Simulation summary

[DFT (LDA)] γ-Ni: density of states within about 0.4 eV of the Fermi energy = 1.508 states/eV per atom, spin polarization ratio near the Fermi energy = -62.01 %, maximum site-projected spin moment = 0.653 Bohr magnetons [experiment: ordered moment = 0.6 μB (fcc, for Ni, 0 K, neutron diffraction)]
[PBE+D3(BJ)] Bi1 I2 Sb1 Se2 (space group Pmc2_1, orthorhombic), two-dimensional crystal, 2 ML: E_vac − E_CBM = 4.63 eV
[DFT-PBE] Li3 Mg2 (100) surface (space group C2/m, monoclinic), 7.2 Å thick layer: density of states within about 0.2 eV of the Fermi energy = 0.586 states/eV per atom
[DFT-PBE] Ba1 O3 Ti1 (space group Cmm2, orthorhombic), +3% biaxial strain in the (110) plane: computed largest energy gap near the Fermi level = 1.695 eV, computed E_LUMO − E_HOMO = 1.695 eV [experiment: Ba1 O3 Ti1 (perovskite): band gap = 3.2 eV (approximate, undoped)]
[DFT (LDA)] Al1 Cu1, thin (110)-oriented layer, t ≈ 14 Å, outermost Al atoms replaced with In (remark: doubtful): density of states within about 0.2 eV of the Fermi energy = 0.291 states/eV per atom
[SevenNet-0 (machine-learned potential)] chalcopyrite CuAlS2, neutral Al_{Cu} center, 32-atom cell, chemical potentials of the pure elements: formation energy = 0.71 eV
[DFT (LDA)] Pb1 Te1, thin (001)-oriented layer, ≈10-Å-thick layer: computed lowest direct band-gap energy E_dir = 0.701 eV
[DFT-PBE] Cd1 Hg1 Mg1 Se4 Zn1 (space group Aem2, orthorhombic): V/N = 27.6 A^3/atom
[WC] Al5 Cu2 Ni3 (110) surface (space group P4/mmm, tetragonal), 6.2 Å thick layer: work function φ = 4.61 eV
[DFT-PBEsol] In1 O3 Sc1 (space group R3c, rhombohedral): average ε_∞ = 4.832, orientationally averaged refractive index in the long-wavelength limit = 2.198, n_e − n_o = -0.069
[BLYP] B1 N2 Sc1 (110) surface (space group C2/m, monoclinic), 7.8 Å thick layer: ionization energy = 4.14 eV
[DFT-PBEsol] TiNbCo4 (space group F-43m), Sn substituting for Nb, 1 in 4: substitutional energy = 0.27 eV
[DFT-PBEsol] Si1 Ti1, thin (010)-oriented layer, t ≈ 8 Å, outermost Ti atoms replaced with Ta: mean nearest-neighbour distance = 2.618 Å, thickness excluding van der Waals radii = 6.413 Å, substituent–host nearest-neighbor distance in the film = 2.617 Å
[DFT-r2SCAN] Mg2SiGeAs4 (space group I-4): ρ = 3.884 g/cm^3, mean nearest-neighbour distance = 2.432 Å, a-axis lattice constant = 5.934 Å, c lattice constant = 10.90 Å, average distance d_avg from Ge to the 4 nearest atoms = 2.441 Å, average distance d_avg from Si to the 4 nearest atoms = 2.359 Å
[PBEsol+D3(BJ)] O2 Sn1, P_{O} center in a sheet, with 7.14% phosphorus: computed largest energy gap near the Fermi level = 1.673 eV, computed E_LUMO − E_HOMO = 0.349 eV
[PBE+D4] delta-GaSe (space group P63mc), sheet, 2 layers: hole effective mass (harmonic mean over directions) = 1.970 m₀
[PET-OMat-S (machine-learned potential)] O4 Ru1 V1 (010) surface (space group P2_1/c, monoclinic), 9.5 Å thick layer: specific surface energy = 1.16 J/m²
[MACE-MPA-0 (machine-learned potential)] Cl12 Cs1 Pt2 Rb3 (space group P-4m2, tetragonal): V/N = 31.8 A^3/atom
[DFT-PBEsol] Ca2SeTe (space group R3m), (11-20) surface, 9.5 Å film: E_vac − E_CBM = 2.85 eV
[rev-vdW-DF2] Mo1 S1 Se1 (space group P-6m2, hexagonal), -0.75% biaxial strain in the (0001) plane: a-axis lattice constant = 3.185 Å, c lattice constant = 12.78 Å
[PBEsol+D3(BJ)] InGa3O6 (space group R3) (remark: doubtful: it includes the strain energy of another functional's geometry): formation enthalpy = -1.91 eV per atom
[DFT (LDA)] Pd2 Se1 Te1 (11-20) surface (space group P-6m2, hexagonal), 6.1 Å thick layer: computed E_g = 0.00 eV
[DFT-PBEsol] Zr2CS MAX phase (space group P63/mmc), P substituting for C, 1 in 8: density of states within about 0.4 eV of the Fermi energy = 0.272 states/eV per atom
[MACE-MPA-0+D3(BJ) (machine-learned potential)] Ga2 Se1 Te1 (space group P3m1, trigonal): K_0 = 31 GPa
[DFT-PBE] MoCoSi, (110) film, about 8 Å thick (on the ordered crystal's own axes): E_vac − E_CBM = 4.70 eV
[DFT-PBEsol] Mo3 S5 Se1, Br_{S} center (site 1 of 3) in a sheet, with 5% bromine: thickness excluding van der Waals radii = 3.420 Å, average bond length at the dopant site (3 nearest neighbors) = 2.619 Å, relative change in area per atom = 0.445 %
[DFT-PBEsol] Mg1 O4 Zn3 (010) surface (space group Cm, monoclinic), 6.5 Å thick layer: mean nearest-neighbour distance = 1.903 Å, slab thickness between the outermost nuclei = 5.013 Å, shortest nearest-neighbor distance = 1.861 Å
[DFT-PBE] Sn2 W1 (0001) surface (space group P6_222, hexagonal), 12.5 Å thick layer: specific surface energy = 0.81 J/m²
[HSEsol] Mg2 S1 Se1 (space group P3m1, trigonal): computed lowest direct band-gap energy E_dir = 3.531 eV
[DFT-PBEsol] Hg6 S1 Te5 (space group P3m1, trigonal), neutral S_{Hg} center (site 1 of 6), simulation box of 36 atoms (remark: doubtful: the moment doesn't fit the electron count, so bands are partly filled on this k-mesh): cell spin magnetic moment = 1.784 Bohr magnetons, maximum site-projected spin moment = 0.379 Bohr magnetons
[DFT-r2SCAN] Fe1 Hg1 Pt2 (110) surface (space group P4/mmm, tetragonal), 6.1 Å thick layer: density of states within about 0.2 eV of the Fermi energy = 0.606 states/eV per atom, spin polarization ratio near the Fermi energy = -58.95 %
[DFT (LDA)] Cr1 S3 Si1, two-dimensional crystal (remark: not the ground state; doubtful: it includes the strain energy of another functional's geometry): formation enthalpy = -0.68 eV per atom